Relaxed structures from a DFT study of interstitial H near the interface of amorphous SiO2 on monolayer MoS2

They can include metastable forms and reference structures, such as a clean host or a free molecule. Learned potentials proposed many of the starting structures, and made any amorphous part.

A periodic cell (H9Mo16O86S32Si41, charge -1), relaxed in r2SCAN+rVV10:
184
Lattice="12.6898 0 0 0 10.9897 0 0 0 22.2049" pbc="T T T"
S 11.873 2.794 1.419
S 0.798 10.958 1.436
S 7.134 0.04 1.498
S 10.316 0.009 1.465
S 3.968 0.079 1.548
S 5.535 2.783 1.547
S 8.725 2.782 1.472
S 0.855 5.5 1.546
S 7.142 5.524 1.51
S 10.338 5.52 1.495
S 11.913 8.227 1.504
S 2.403 8.261 1.542
S 5.563 8.292 1.515
S 8.741 8.275 1.496
S 2.421 2.801 1.576
S 3.963 5.501 1.557
Mo 0.754 1.822 2.89
Mo 10.321 1.859 3.009
Mo 8.748 4.605 3.045
Mo 11.912 4.588 3.039
Mo 8.731 10.102 3.039
Mo 11.907 10.081 3.024
Mo 7.171 1.871 3.056
Mo 5.582 4.619 3.094
Mo 0.811 7.339 3.085
Mo 10.322 7.348 3.055
Mo 3.994 7.362 3.078
Mo 7.166 7.364 3.055
Mo 2.372 10.112 3.061
Mo 5.562 10.13 3.074
Mo 3.981 1.905 3.167
Mo 2.425 4.592 3.18
S 11.954 2.748 4.54
S 3.961 0.029 4.644
S 7.166 0.041 4.615
S 10.324 0.025 4.559
S 0.791 0.075 4.572
S 8.776 2.774 4.6
S 7.188 5.536 4.621
S 10.334 5.507 4.596
S 2.392 8.285 4.627
S 5.589 8.287 4.607
S 8.744 8.278 4.61
S 11.904 8.273 4.617
S 5.65 2.79 4.655
S 0.775 5.514 4.658
S 4.031 5.582 4.668
S 2.797 3.004 5.101
H 1.643 2.341 5.283
H 4.944 8.922 6.672
H 11.507 6.554 6.916
O 11.048 1.368 7.132
H 10.886 0.469 7.435
O 4.626 9.47 7.402
O 10.976 3.946 7.668
O 11.007 6.62 7.74
H 10.259 8.35 7.699
O 9.739 9.167 7.794
O 0.624 2.679 7.899
Si 11.676 2.537 8.033
O 7.216 9.858 8.025
Si 5.669 10.071 8.463
Si 10.829 5.254 8.613
O 5.293 0.636 8.716
Si 8.44 9.077 8.747
O 3.102 2.127 8.864
O 8.038 7.55 9.105
Si 1.545 2.317 9.196
O 9.345 5.284 9.259
O 5.511 3.121 9.446
Si 4.565 1.822 9.508
O 6.622 5.403 9.49
O 11.403 2.238 9.629
O 11.99 5.157 9.739
O 0.931 0.905 9.783
Si 8.046 6.104 9.79
O 5.548 9.304 9.885
O 8.738 9.799 10.166
O 1.304 3.47 10.333
Si 5.541 4.499 10.28
O 4.054 5.116 10.269
O 1.653 6.063 10.438
O 11.201 10.739 10.431
Si 12.145 1.064 10.465
Si 0.577 4.878 10.677
O 3.708 7.635 10.72
Si 3.139 6.183 11.05
O 9.122 1.223 11.145
O 4.404 1.545 11.101
Si 4.543 8.94 11.072
Si 9.703 10.688 11.065
O 3.47 10.129 11.311
O 8.115 6.075 11.414
O 5.877 4.354 11.871
O 12.437 1.469 12.01
O 10.562 5.981 11.989
Si 3.751 0.503 12.141
O 9.146 3.66 12.187
O 0.181 4.982 12.268
O 6.983 2.125 12.406
Si 8.608 2.141 12.377
Si 9.149 5.286 12.362
O 5.455 8.739 12.405
O 0.751 10.07 12.514
O 9.745 10.094 12.582
O 2.369 1.139 12.679
O 3.111 5.944 12.665
O 12.545 7.602 12.739
Si 0.84 0.663 12.892
Si 11.894 6.129 12.89
Si 6.067 3.287 13.062
O 4.78 0.092 13.332
Si 0.701 8.764 13.463
O 7.309 10.335 13.535
Si 5.786 9.826 13.566
O 9.066 1.344 13.735
O 4.664 2.781 13.709
O 2.218 8.216 13.703
Si 8.859 10.71 13.807
O 8.882 5.597 13.916
Si 2.786 6.73 14.043
O 6.9 3.884 14.329
O 0.441 0.87 14.434
O 11.424 5.998 14.439
O 1.622 6.011 14.94
O 4.164 6.832 14.906
O 0.055 9.269 14.878
O 5.54 9.117 14.986
Si 9.921 6.049 15.065
Si 4.077 2.845 15.227
O 2.825 3.832 15.235
O 9.353 10.103 15.202
O 9.343 7.487 15.524
Si 0.287 10.721 15.578
O 3.594 1.394 15.741
Si 6.786 3.667 15.935
Si 4.829 7.957 15.858
Si 1.83 4.816 16.026
O 5.212 3.431 16.23
O 9.949 5.004 16.295
Si 9.249 8.908 16.283
O 7.609 2.343 16.413
O 1.665 10.683 16.414
O 11.787 0.213 16.512
O 0.526 3.95 16.498
O 3.664 8.658 16.735
O 7.396 4.913 16.779
O 5.942 7.382 16.903
Si 2.689 0.821 16.954
O 7.86 9.126 17.113
O 10.527 8.932 17.249
O 2.487 5.421 17.385
Si 8.87 4.915 17.502
O 9.623 1.114 17.582
O 1.876 2.013 17.67
Si 8.381 2.1 17.833
Si 11.176 0.829 17.869
Si 0.626 3.035 17.866
O 3.645 0.057 18.004
Si 6.677 8.39 17.97
Si 3.852 9.444 18.145
O 11.979 2.2 18.208
O 8.987 3.531 18.325
O 9.175 6.168 18.443
O 5.442 9.302 18.547
O 12.675 8.508 18.687
Si 11.159 9.084 18.729
H 6.707 0.905 18.78
O 7.385 1.555 18.976
Si 2.127 5.236 18.973
O 11.266 10.688 19.036
O 0.998 4.053 19.067
O 2.719 8.855 19.128
O 7.412 7.8 19.28
O 1.502 6.584 19.581
Si 1.301 8.186 19.601
O 3.506 4.833 19.708
Si 8.894 7.213 19.652
O 10.112 8.299 19.698
H 3.527 4.769 20.668
O 0.899 8.761 21.043
O 8.873 6.502 21.085
H 8.07 6.123 21.458
H 1.515 8.683 21.786

A periodic cell (H9Mo16O86S32Si41, charge +1), relaxed in r2SCAN+rVV10:
184
Lattice="12.6898 0 0 0 10.9897 0 0 0 22.2049" pbc="T T T"
S 0.627 0.034 1.6
S 3.79 0.042 1.609
S 6.958 0.034 1.596
S 10.137 0.03 1.593
S 2.211 2.79 1.615
S 5.373 2.778 1.604
S 8.549 2.778 1.586
S 11.73 2.789 1.59
S 0.629 5.539 1.606
S 3.788 5.527 1.609
S 6.963 5.521 1.588
S 10.147 5.531 1.592
S 2.221 8.278 1.641
S 5.374 8.279 1.598
S 8.555 8.288 1.587
S 11.728 8.277 1.597
Mo 10.137 1.871 3.14
Mo 8.557 4.611 3.143
Mo 6.974 7.358 3.136
Mo 10.135 7.364 3.148
Mo 0.621 1.864 3.153
Mo 3.796 1.867 3.172
Mo 6.966 1.865 3.154
Mo 2.206 4.621 3.175
Mo 5.379 4.61 3.158
Mo 11.726 4.625 3.152
Mo 0.618 7.365 3.168
Mo 3.803 7.353 3.169
Mo 2.211 10.12 3.174
Mo 5.378 10.112 3.162
Mo 8.541 10.105 3.153
Mo 11.729 10.108 3.153
S 0.616 0.038 4.72
S 3.799 0.041 4.725
S 6.963 0.037 4.715
S 10.129 0.034 4.686
S 2.194 2.782 4.731
S 5.389 2.783 4.72
S 8.555 2.784 4.704
S 11.726 2.795 4.687
S 0.611 5.537 4.726
S 3.803 5.526 4.726
S 6.975 5.53 4.7
S 10.129 5.533 4.701
S 2.212 8.279 4.727
S 5.402 8.265 4.697
S 8.542 8.269 4.7
S 11.715 8.281 4.713
H 10.735 0.991 6.548
H 1.12 2.701 6.979
H 4.715 8.654 7.032
O 11.174 1.195 7.386
H 11.992 6.789 7.365
O 4.565 9.507 7.451
H 10.234 8.251 7.589
O 9.683 9.05 7.595
O 11.018 3.96 7.67
O 11.119 6.642 7.744
O 0.71 2.692 7.873
O 7.209 9.802 7.921
Si 11.624 2.542 8.071
Si 5.702 10.073 8.449
O 5.366 0.658 8.617
Si 10.896 5.295 8.631
Si 8.465 9.064 8.647
O 3.194 2.155 8.798
O 8.063 7.569 9.123
O 9.403 5.327 9.212
Si 1.693 2.307 9.285
O 5.604 3.124 9.412
Si 4.674 1.823 9.466
O 6.687 5.408 9.476
O 1.016 0.914 9.746
O 11.575 2.32 9.661
O 12.093 5.152 9.704
Si 8.098 6.123 9.797
O 5.651 9.367 9.899
O 8.828 9.873 9.994
O 4.115 5.088 10.23
O 1.388 3.501 10.305
Si 5.615 4.497 10.268
O 1.742 6.084 10.402
O 11.276 10.77 10.385
Si 12.233 1.06 10.474
O 3.838 7.623 10.62
Si 0.662 4.921 10.684
O 4.457 1.516 11.033
Si 3.239 6.195 11.01
Si 9.754 10.71 10.977
O 9.196 1.252 11.073
Si 4.626 8.936 11.056
O 3.528 10.105 11.286
O 8.196 6.064 11.41
O 5.943 4.35 11.85
O 12.545 1.482 11.997
O 10.645 5.958 11.98
Si 3.825 0.484 12.107
O 9.223 3.652 12.157
Si 8.678 2.134 12.337
O 0.267 4.999 12.259
O 7.054 2.124 12.37
Si 9.227 5.272 12.364
O 5.509 8.714 12.397
O 0.811 10.076 12.494
O 9.763 10.072 12.471
O 2.448 1.141 12.628
O 3.214 5.977 12.62
O 12.603 7.606 12.731
Si 0.93 0.659 12.895
Si 11.962 6.133 12.902
Si 6.14 3.28 13.044
O 4.862 0.09 13.285
Si 0.769 8.768 13.449
O 7.372 10.309 13.511
Si 5.848 9.812 13.551
O 9.147 1.311 13.671
O 4.734 2.767 13.671
O 2.292 8.228 13.661
Si 8.928 10.678 13.742
O 8.96 5.571 13.915
Si 2.859 6.742 14.007
O 6.964 3.882 14.309
O 0.544 0.872 14.431
O 11.491 5.986 14.444
O 1.67 6.004 14.853
O 4.214 6.839 14.899
O 0.135 9.273 14.865
O 5.573 9.132 14.975
Si 9.986 6.03 15.075
O 9.46 10.064 15.119
Si 4.134 2.84 15.187
O 2.891 3.838 15.173
O 9.403 7.465 15.524
Si 0.356 10.721 15.574
O 3.634 1.392 15.694
Si 6.845 3.66 15.916
Si 1.875 4.815 15.949
Si 4.877 7.965 15.852
O 5.265 3.421 16.202
Si 9.324 8.908 16.241
O 10.007 4.993 16.311
O 7.67 2.336 16.382
O 0.58 3.939 16.424
O 1.714 10.691 16.439
O 11.831 0.216 16.472
O 3.718 8.662 16.741
O 7.447 4.903 16.773
Si 2.752 0.838 16.933
O 6.008 7.4 16.884
O 7.928 9.158 17.054
O 10.592 8.934 17.223
O 2.52 5.442 17.303
Si 8.917 4.897 17.508
O 9.676 1.103 17.562
O 1.959 2.049 17.646
Si 11.235 0.834 17.834
Si 8.427 2.08 17.808
Si 0.682 3.05 17.808
Si 6.753 8.425 17.925
O 3.727 0.091 17.977
Si 3.927 9.478 18.131
O 12.044 2.205 18.163
O 9.014 3.509 18.328
O 9.221 6.128 18.482
O 5.524 9.341 18.516
H 6.823 0.789 18.733
O 0.063 8.52 18.67
Si 11.235 9.093 18.697
O 7.409 1.525 18.932
Si 2.188 5.256 18.898
O 1.047 4.086 18.999
O 11.34 10.696 19.006
O 2.795 8.921 19.142
O 7.499 7.844 19.234
H 4.046 4.131 19.428
O 1.626 6.612 19.538
Si 8.964 7.24 19.63
Si 1.386 8.207 19.57
O 3.528 4.884 19.723
O 10.199 8.302 19.679
O 0.966 8.735 21.038
O 8.892 6.605 21.112
H 8.124 6.068 21.328
H 1.625 8.686 21.74

A periodic cell (H9Mo16O86S32Si41, charge +1), relaxed in r2SCAN+rVV10:
184
Lattice="12.6898 0 0 0 10.9897 0 0 0 22.2049" pbc="T T T"
S 0.554 0.025 1.614
S 3.731 0.038 1.633
S 6.891 0.031 1.617
S 10.068 0.024 1.601
S 5.312 2.773 1.629
S 8.479 2.771 1.604
S 11.654 2.779 1.594
S 0.567 5.547 1.615
S 3.726 5.536 1.632
S 6.894 5.514 1.609
S 10.076 5.524 1.603
S 5.311 8.278 1.618
S 8.488 8.278 1.599
S 11.659 8.274 1.608
S 2.148 2.789 1.675
S 2.159 8.282 1.666
Mo 0.513 1.844 3.173
Mo 3.765 1.844 3.208
Mo 6.906 1.862 3.178
Mo 10.066 1.861 3.157
Mo 5.312 4.607 3.183
Mo 8.491 4.602 3.16
Mo 11.662 4.619 3.155
Mo 2.138 4.663 3.201
Mo 0.546 7.367 3.184
Mo 3.744 7.359 3.196
Mo 6.91 7.354 3.155
Mo 10.069 7.357 3.159
Mo 2.143 10.123 3.195
Mo 5.316 10.104 3.187
Mo 8.482 10.099 3.163
Mo 11.653 10.102 3.168
S 0.532 0.024 4.742
S 6.91 0.028 4.736
S 10.054 0.026 4.711
S 2.113 2.779 4.668
S 8.497 2.777 4.727
S 11.635 2.799 4.694
S 0.527 5.549 4.745
S 6.915 5.526 4.721
S 10.068 5.525 4.714
S 2.141 8.284 4.748
S 5.348 8.263 4.723
S 8.484 8.266 4.719
S 11.639 8.279 4.728
S 3.741 0.019 4.758
S 5.344 2.781 4.752
S 3.745 5.54 4.756
H 1.953 2.768 6.03
O 11.259 1.336 7.139
H 4.619 8.557 7.302
O 4.621 9.507 7.445
H 10.901 0.545 7.556
O 11.104 3.968 7.64
H 12.097 6.876 7.596
H 10.295 8.31 7.625
O 9.759 9.122 7.647
O 11.178 6.657 7.783
O 0.767 2.72 7.854
O 7.258 9.822 7.943
Si 11.809 2.568 8.03
Si 5.743 10.087 8.465
O 5.398 0.666 8.616
Si 10.95 5.264 8.621
Si 8.504 9.071 8.673
O 3.215 2.148 8.782
O 8.125 7.552 9.072
Si 1.671 2.331 9.182
O 9.438 5.295 9.172
O 5.621 3.13 9.39
O 6.727 5.407 9.443
Si 4.676 1.834 9.454
O 11.535 2.273 9.61
O 1.038 0.919 9.727
O 12.12 5.135 9.724
Si 8.149 6.104 9.759
O 5.684 9.348 9.896
O 8.848 9.845 10.042
Si 5.648 4.503 10.24
O 4.159 5.118 10.2
O 1.435 3.475 10.315
Si 12.258 1.071 10.438
O 1.767 6.07 10.393
O 11.299 10.763 10.358
O 3.839 7.64 10.606
Si 0.706 4.882 10.68
O 4.495 1.529 11.029
Si 3.263 6.199 10.991
Si 9.795 10.704 10.994
O 9.218 1.237 11.08
Si 4.643 8.94 11.052
O 3.558 10.121 11.268
O 8.241 6.061 11.372
O 5.975 4.358 11.824
O 12.548 1.476 11.974
O 10.684 5.956 11.964
Si 3.848 0.499 12.094
O 9.253 3.652 12.148
Si 8.705 2.136 12.332
O 0.31 4.991 12.26
Si 9.265 5.273 12.339
O 7.081 2.132 12.361
O 5.522 8.714 12.395
O 0.838 10.078 12.472
O 9.819 10.08 12.493
O 2.47 1.145 12.623
O 3.255 5.981 12.602
O 12.639 7.605 12.711
Si 0.947 0.666 12.863
Si 12.002 6.129 12.883
Si 6.166 3.293 13.022
O 4.887 0.097 13.273
Si 0.8 8.772 13.425
Si 5.873 9.821 13.539
O 7.402 10.306 13.49
O 2.325 8.235 13.64
O 9.164 1.32 13.675
O 4.762 2.781 13.654
Si 8.954 10.687 13.743
O 8.988 5.585 13.888
Si 2.89 6.75 13.984
O 6.987 3.901 14.289
O 0.558 0.876 14.404
O 11.521 5.998 14.427
O 1.7 6.013 14.832
O 0.167 9.274 14.845
O 4.242 6.847 14.883
Si 10.014 6.042 15.049
O 5.604 9.143 14.969
O 9.469 10.08 15.13
Si 4.163 2.85 15.168
O 2.916 3.843 15.162
O 9.424 7.473 15.506
Si 0.382 10.726 15.545
O 3.67 1.4 15.679
Si 4.901 7.973 15.835
Si 6.87 3.677 15.893
Si 1.899 4.825 15.926
O 5.292 3.434 16.186
Si 9.342 8.91 16.234
O 10.032 5.007 16.29
O 7.699 2.353 16.359
O 0.605 3.95 16.406
O 1.74 10.703 16.413
O 11.859 0.212 16.455
O 3.74 8.668 16.725
O 7.471 4.917 16.756
Si 2.778 0.846 16.91
O 6.024 7.404 16.876
O 7.952 9.154 17.058
O 10.613 8.93 17.215
O 2.54 5.457 17.282
O 9.705 1.117 17.541
Si 8.943 4.911 17.485
O 1.988 2.059 17.625
Si 11.262 0.84 17.81
Si 8.456 2.096 17.783
Si 0.71 3.057 17.785
Si 6.768 8.425 17.919
O 3.745 0.097 17.962
O 12.074 2.208 18.143
Si 3.946 9.484 18.114
O 9.042 3.524 18.308
O 9.245 6.141 18.465
O 5.54 9.343 18.509
H 6.842 0.814 18.694
O 0.076 8.521 18.674
Si 11.25 9.102 18.686
O 7.438 1.538 18.907
Si 2.211 5.264 18.874
O 1.072 4.093 18.98
O 11.36 10.705 18.99
O 2.813 8.926 19.127
O 7.51 7.841 19.232
H 4.11 4.188 19.34
O 1.647 6.614 19.53
Si 8.982 7.248 19.614
Si 1.408 8.21 19.557
O 3.558 4.89 19.693
O 10.21 8.318 19.674
O 1.002 8.736 21.034
O 8.915 6.605 21.098
H 8.168 6.027 21.28
H 1.688 8.716 21.71

A periodic cell (H9Mo16O86S32Si41, charge +1), relaxed in r2SCAN+rVV10:
184
Lattice="12.6898 0 0 0 10.9897 0 0 0 22.2049" pbc="T T T"
S 7.217 0.012 1.542
S 10.397 0.005 1.533
S 8.81 2.748 1.538
S 7.213 5.491 1.549
S 10.404 5.5 1.536
S 11.985 8.248 1.549
S 8.812 8.256 1.532
S 0.882 0.026 1.569
S 4.049 0.029 1.573
S 2.467 2.768 1.618
S 5.63 2.757 1.564
S 11.994 2.756 1.55
S 0.906 5.511 1.576
S 4.032 5.504 1.588
S 2.48 8.266 1.597
S 5.63 8.255 1.55
Mo 0.857 1.845 3.142
Mo 4.076 1.847 3.147
Mo 7.23 1.84 3.108
Mo 10.395 1.837 3.099
Mo 5.64 4.584 3.123
Mo 8.816 4.581 3.093
Mo 11.981 4.593 3.103
Mo 0.875 7.35 3.126
Mo 4.063 7.346 3.135
Mo 7.232 7.335 3.088
Mo 10.392 7.334 3.094
Mo 2.467 10.105 3.138
Mo 5.644 10.087 3.113
Mo 8.807 10.079 3.091
Mo 11.974 10.081 3.103
Mo 2.466 4.597 3.166
S 8.806 8.247 4.649
S 10.377 10.987 4.642
S 4.077 0.002 4.686
S 7.237 0.007 4.664
S 5.671 2.759 4.689
S 8.819 2.755 4.66
S 11.954 2.775 4.656
S 0.828 5.538 4.689
S 4.097 5.533 4.696
S 7.244 5.508 4.657
S 10.384 5.506 4.651
S 2.466 8.268 4.69
S 5.672 8.254 4.662
S 11.959 8.258 4.666
S 0.846 10.985 4.686
S 2.462 2.579 4.815
H 2.448 3.992 5.041
O 11.135 1.401 7.12
H 4.558 8.521 7.293
O 4.546 9.476 7.399
H 10.743 0.617 7.519
O 10.969 4.005 7.665
H 11.998 6.934 7.728
H 10.181 8.327 7.685
O 9.634 9.132 7.693
O 11.073 6.694 7.841
O 0.624 2.771 7.909
O 7.147 9.853 7.977
Si 11.681 2.605 8.053
Si 5.615 10.088 8.461
O 5.237 0.66 8.607
Si 10.826 5.29 8.659
Si 8.376 9.082 8.714
O 3.081 2.163 8.827
O 7.973 7.563 9.097
Si 1.534 2.35 9.206
O 9.311 5.322 9.201
O 5.501 3.116 9.418
Si 4.542 1.827 9.473
O 6.597 5.402 9.47
O 11.377 2.271 9.623
O 0.898 0.931 9.74
O 11.991 5.141 9.765
Si 8.012 6.115 9.786
O 5.531 9.346 9.887
O 8.717 9.834 10.097
O 4.031 5.1 10.233
Si 5.523 4.491 10.266
Si 12.12 1.079 10.45
O 1.304 3.473 10.368
O 1.642 6.069 10.427
O 11.169 10.762 10.383
O 3.726 7.623 10.634
Si 0.578 4.881 10.718
O 4.388 1.501 11.048
Si 3.139 6.187 11.022
Si 9.674 10.703 11.031
O 9.092 1.234 11.117
Si 4.518 8.935 11.065
O 3.425 10.104 11.299
O 8.108 6.071 11.4
O 5.855 4.351 11.851
O 12.416 1.477 11.99
O 10.552 5.963 11.993
Si 3.722 0.487 12.114
O 9.121 3.658 12.176
O 0.181 4.997 12.297
O 6.958 2.126 12.399
Si 8.582 2.138 12.366
Si 9.132 5.28 12.364
O 5.422 8.722 12.395
O 0.711 10.08 12.494
O 9.711 10.087 12.534
O 2.345 1.144 12.634
O 3.13 5.977 12.635
O 12.508 7.611 12.742
Si 0.819 0.67 12.875
Si 11.871 6.135 12.912
Si 6.042 3.289 13.051
O 4.758 0.087 13.299
Si 0.674 8.777 13.45
Si 5.761 9.821 13.549
O 7.287 10.319 13.508
O 9.047 1.328 13.711
O 4.634 2.78 13.681
O 2.198 8.235 13.665
Si 8.837 10.695 13.777
O 8.855 5.594 13.914
Si 2.765 6.752 14.013
O 6.858 3.901 14.32
O 0.44 0.882 14.421
O 11.391 6.001 14.456
O 1.577 6.02 14.867
O 4.119 6.849 14.91
O 0.045 9.283 14.871
O 5.508 9.128 14.975
Si 9.884 6.042 15.073
Si 4.035 2.85 15.194
O 2.792 3.848 15.192
O 9.341 10.083 15.167
O 9.301 7.473 15.54
Si 0.255 10.739 15.565
O 3.537 1.402 15.703
Si 6.74 3.676 15.923
Si 4.792 7.977 15.851
Si 1.776 4.83 15.958
O 5.164 3.428 16.216
O 9.899 4.997 16.306
Si 9.228 8.909 16.267
O 7.573 2.356 16.395
O 0.481 3.956 16.439
O 1.604 10.714 16.45
O 11.727 0.228 16.47
O 3.633 8.691 16.732
O 7.339 4.918 16.786
Si 2.65 0.853 16.939
O 5.905 7.408 16.904
O 7.844 9.149 17.104
O 10.508 8.928 17.24
O 2.418 5.46 17.316
Si 8.815 4.914 17.505
O 9.58 1.124 17.579
O 1.869 2.068 17.66
Si 11.14 0.846 17.833
Si 8.331 2.103 17.818
Si 0.587 3.063 17.817
O 3.622 0.104 17.989
Si 6.651 8.422 17.953
Si 3.835 9.493 18.127
O 11.953 2.212 18.172
O 8.914 3.534 18.341
O 9.125 6.156 18.468
O 5.425 9.35 18.534
H 6.722 0.819 18.732
O 12.642 8.516 18.743
Si 11.129 9.105 18.718
O 7.314 1.546 18.945
Si 2.09 5.264 18.907
O 0.947 4.098 19.014
O 11.244 10.709 19.011
O 2.705 8.919 19.135
O 7.381 7.83 19.271
H 3.993 4.191 19.359
O 1.532 6.614 19.57
Si 8.862 7.244 19.633
Si 1.306 8.211 19.593
O 3.438 4.884 19.723
O 10.077 8.33 19.701
O 8.823 6.571 21.105
O 0.965 8.752 21.084
H 8.112 5.946 21.273
H 1.721 8.855 21.669

A periodic cell (H9Mo16O86S32Si41, net moment 1 μB), relaxed in r2SCAN+rVV10:
184
Lattice="12.6898 0 0 0 10.9897 0 0 0 22.2049" pbc="T T T"
S 0.812 0.046 1.546
S 3.984 0.048 1.541
S 7.157 0.038 1.527
S 10.332 0.032 1.526
S 5.564 2.77 1.55
S 8.749 2.771 1.534
S 11.932 2.77 1.544
S 0.797 5.548 1.495
S 4.008 5.539 1.498
S 7.16 5.511 1.531
S 10.338 5.518 1.528
S 2.411 8.282 1.549
S 5.583 8.282 1.517
S 8.751 8.282 1.522
S 11.903 8.277 1.526
S 2.4 2.778 1.579
Mo 2.401 4.666 3.021
Mo 0.815 1.852 3.131
Mo 3.99 1.853 3.129
Mo 7.162 1.861 3.095
Mo 10.334 1.858 3.092
Mo 5.57 4.606 3.09
Mo 8.753 4.604 3.085
Mo 11.923 4.613 3.082
Mo 0.803 7.363 3.077
Mo 4.002 7.356 3.073
Mo 7.17 7.355 3.07
Mo 10.327 7.355 3.081
Mo 2.402 10.111 3.096
Mo 5.578 10.107 3.084
Mo 8.741 10.102 3.081
Mo 11.91 10.099 3.088
S 3.999 0.014 4.649
S 7.161 0.027 4.647
S 10.316 0.016 4.631
S 11.908 2.798 4.638
S 0.821 5.529 4.63
S 3.979 5.525 4.627
S 7.165 5.527 4.636
S 10.332 5.524 4.637
S 2.405 8.266 4.635
S 5.589 8.26 4.621
S 8.741 8.268 4.636
S 11.91 8.265 4.643
S 0.799 0.005 4.659
S 5.589 2.786 4.661
S 8.752 2.776 4.65
S 2.402 2.661 4.812
H 2.399 1.678 5.794
H 4.863 8.783 6.829
O 11.176 1.335 7.136
H 11.808 6.673 7.212
O 4.616 9.546 7.364
H 10.791 0.534 7.508
O 10.994 3.944 7.677
H 10.257 8.35 7.711
O 11.042 6.626 7.794
O 9.719 9.158 7.763
O 0.656 2.713 7.926
O 7.208 9.845 8.009
Si 11.711 2.545 8.054
Si 5.668 10.079 8.464
Si 10.845 5.242 8.645
O 5.304 0.642 8.718
Si 8.434 9.071 8.742
O 3.114 2.122 8.865
O 8.043 7.544 9.101
Si 1.562 2.316 9.227
O 9.348 5.283 9.243
O 5.517 3.127 9.442
Si 4.578 1.826 9.522
O 6.629 5.403 9.488
O 11.407 2.23 9.634
O 0.935 0.899 9.781
O 12.003 5.11 9.766
Si 8.053 6.1 9.794
O 5.542 9.276 9.86
O 8.736 9.805 10.149
Si 5.547 4.503 10.282
O 4.063 5.125 10.257
O 1.326 3.45 10.38
O 1.653 6.046 10.447
O 11.199 10.73 10.421
Si 12.149 1.049 10.469
Si 0.589 4.857 10.717
O 3.687 7.642 10.704
Si 3.143 6.183 11.048
O 9.123 1.218 11.141
O 4.418 1.552 11.11
Si 4.537 8.936 11.06
Si 9.702 10.683 11.062
O 3.481 10.141 11.287
O 8.13 6.067 11.413
O 5.877 4.353 11.871
O 12.437 1.456 12.013
O 10.574 5.967 12.003
Si 3.756 0.502 12.142
O 9.152 3.651 12.186
O 0.191 4.972 12.302
O 6.986 2.125 12.409
Si 8.611 2.133 12.379
Si 9.158 5.275 12.369
O 5.452 8.734 12.388
O 0.753 10.063 12.515
O 9.744 10.082 12.573
O 2.37 1.136 12.668
O 3.134 5.947 12.662
O 12.548 7.593 12.755
Si 0.846 0.655 12.895
Si 11.898 6.121 12.916
Si 6.065 3.284 13.062
O 4.777 0.078 13.333
Si 0.707 8.76 13.468
O 7.309 10.325 13.52
Si 5.787 9.813 13.556
O 9.068 1.331 13.732
O 4.662 2.772 13.703
O 2.229 8.218 13.696
Si 8.858 10.697 13.801
O 8.879 5.583 13.921
Si 2.788 6.729 14.037
O 6.885 3.888 14.335
O 0.459 0.865 14.439
O 11.416 5.993 14.462
O 1.603 6.006 14.904
O 4.149 6.825 14.925
O 0.069 9.265 14.886
O 5.55 9.096 14.974
Si 9.908 6.037 15.077
Si 4.064 2.837 15.216
O 2.825 3.841 15.222
O 9.348 10.086 15.195
O 9.322 7.471 15.536
Si 0.277 10.721 15.582
O 3.558 1.39 15.721
Si 6.773 3.658 15.937
Si 4.824 7.958 15.86
Si 1.806 4.815 15.992
O 5.199 3.404 16.235
O 9.926 4.994 16.31
Si 9.243 8.899 16.281
O 7.612 2.34 16.405
O 11.748 0.211 16.483
O 0.51 3.936 16.462
O 1.627 10.7 16.464
O 3.667 8.686 16.729
O 7.368 4.903 16.796
O 5.93 7.387 16.918
Si 2.675 0.836 16.957
O 7.859 9.131 17.119
O 10.525 8.916 17.245
O 2.443 5.437 17.354
Si 8.845 4.906 17.514
O 9.604 1.101 17.604
O 1.894 2.049 17.682
Si 8.364 2.093 17.834
Si 0.611 3.042 17.841
Si 11.165 0.821 17.853
O 3.649 0.085 18.002
Si 6.672 8.4 17.972
Si 3.856 9.471 18.138
O 11.976 2.189 18.187
O 8.957 3.523 18.343
O 9.151 6.153 18.466
O 5.445 9.327 18.548
O 12.673 8.492 18.7
Si 11.16 9.077 18.721
H 6.777 0.799 18.785
Si 2.108 5.243 18.947
O 7.339 1.557 18.962
O 0.966 4.074 19.039
O 11.276 10.681 19.022
O 2.721 8.889 19.126
O 7.406 7.812 19.287
H 3.93 4.076 19.525
O 1.549 6.599 19.589
Si 1.315 8.196 19.595
Si 8.887 7.223 19.652
O 10.111 8.301 19.7
O 3.445 4.865 19.774
O 0.921 8.765 21.049
O 8.858 6.543 21.109
H 8.07 6.069 21.395
H 1.581 8.714 21.752
